Simulation summary

Crystal  Space group  Theory  Remark  Result
Fe-Al compound Fe₃Al  Pm3̄n, No. 223  DFT-r2SCAN  -  interband ε2 (0.5 eV) 74; interband ε2 (0.75 eV) 39; interband ε2 (1 eV) 24; interband ε2 (1.25 eV) 25; interband ε2 (1.5 eV) 27; interband ε2 (2 eV) 21
C₁₃H₁₄O₃S₂  P2₁, No. 4  r²SCAN+rVV10  -  calculated least direct gap 3.56 eV
HK₂SbZn  P2₁/m, No. 11  r²SCAN+rVV10  -  electron mass (at 2° from c) 0.55 m_e; electron mass (along b) 0.61 m_e; electron mass (at 2° from the normal to the bc plane) 2.1 m_e
Yb-Pt-In compound YbPtIn₂  Cmcm, No. 63  DFT-r2SCAN  -  width of hyperbolic range 0.00 eV; mean interband ε2 from 800 to 2500 nm 38
Mn-Ag-Au compound MnAgAu₄  P4/mmm, No. 123  DFT-r2SCAN  elastically unstable  elastic constant (C11) 124 GPa; elastic constant (C12) 129 GPa; elastic constant (C13) 125 GPa; elastic constant (C33) 172 GPa; elastic constant (C44) 48.3 GPa; elastic constant (C66) 71.2 GPa
lanthanum rhenium oxide (La₄Re₆O₁₉)  I23, No. 197  DFT-r2SCAN  -  shear modulus 66.4 GPa; Young's modulus 171 GPa; Poisson ratio 0.29; density 8.85 g/cm³; hydrostatic bulk modulus 134 GPa; universal anisotropy index 0.65
Y2Ga8Al  P4/mmm  DFT-r2SCAN  -  width of hyperbolic range 0.00 eV; mean interband ε2 from 800 to 2500 nm 71
potassium calcium manganese chloride (K₂CaMnCl₆)  R3̄, No. 148  r²SCAN+U+rVV10  -  energy above hull 23 meV/atom; density 2.41 g/cm³
Mn2PtI8  C2/m  r²SCAN+U+rVV10  -  energy above hull 66 meV/atom; density 5.30 g/cm³; formation energy with spin-orbit coupling -0.454 eV/atom
CaN₂OW  Pmc2₁, No. 26  DFT-r2SCAN  -  gap slope with pressure -33.5 meV/GPa; calculated gap slope with log volume 4.01 eV; hydrostatic bulk modulus 120 GPa
rhombohedral perovskite Cl₃CsGe  -  r²SCAN+rVV10  -  electron mass (in the ab plane) 0.55 m_e; electron mass (along c) 0.55 m_e
Y5Rh6In  Immm  DFT-r2SCAN  -  formation energy -0.84 eV per atom
KO₇SeV₂  Pnma, No. 62  r²SCAN+U  -  electron mass (along b) 4.1 m_e; electron mass (along c) 7.2 m_e; electron mass (along a) 15 m_e
yttrium bismuth selenide (Y₆BiSe₅)  C2/m, No. 12  r²SCAN+rVV10  -  states at Fermi level with spin-orbit coupling 0.42 per eV per atom
W-Rh-Pt compound WRhPt₆  I4/mmm, No. 139  DFT-r2SCAN  -  mean Bader basin volume (W) 12.2 Å³; mean Bader basin volume (Rh) 13.3 Å³; mean Bader basin volume (Pt) 15.9 Å³
Y-Ag-Zn compound Y₆Ag₂Zn  Immm, No. 71  DFT-r2SCAN  -  volume 27.2 Å³ per atom
calcium iridium phosphide (Ca₄Ir₈P₇)  P2₁/m, No. 11  DFT-r2SCAN  -  elastic constant (C46) -4.8 GPa
Sr-Ag-Zn compound SrAg₃Zn  P6₃/mmc, No. 194  DFT-r2SCAN  -  mean Bader basin volume (Sr) 19.2 Å³; mean Bader basin volume (Ag) 25.2 Å³; mean Bader basin volume (Zn) 15.3 Å³
YScRu  P-62m  DFT-r2SCAN  -  electrons per atom (filled shells, Y 4d) 2.0; band centre from the Fermi level (filled shells, Y 4d) -2.03 eV; electrons per atom (filled shells, Sc 3d) 1.7; band centre from the Fermi level (filled shells, Sc 3d) -1.89 eV; electrons per atom (filled shells, Ru 4d) 7.6; band centre from the Fermi level (filled shells, Ru 4d) -1.97 eV
Sc₈Se₃SiTe₄  R3̄m, No. 166  DFT-r2SCAN  -  interband ε2 (3 eV) 5.6; interband ε2 (5 eV) 8.1
Y-Sc-Al compound YSc₅Al₃  P6₃/mcm, No. 193  DFT-r2SCAN  -  log moment slope with log volume 1.50; hydrostatic bulk modulus 68.4 GPa
magnesium vanadium nitride (Mg₂VN₃)  Cmc2₁, No. 36  DFT-HSE06  -  calculated least direct gap 3.42 eV; calculated band gap with spin-orbit coupling 3.06 eV
Ba-Sr-Sn compound Ba₃Sr₄Sn₄  Immm, No. 71  DFT-r2SCAN  -  elastic constant (C11) 54.7 GPa; elastic constant (C12) 19.9 GPa; elastic constant (C13) 11.2 GPa; elastic constant (C22) 35.0 GPa; elastic constant (C23) 15.3 GPa; elastic constant (C33) 55.2 GPa
Ba-Bi compound BaBi  C2/m, No. 12  r²SCAN+rVV10  -  volume 41.6 Å³ per atom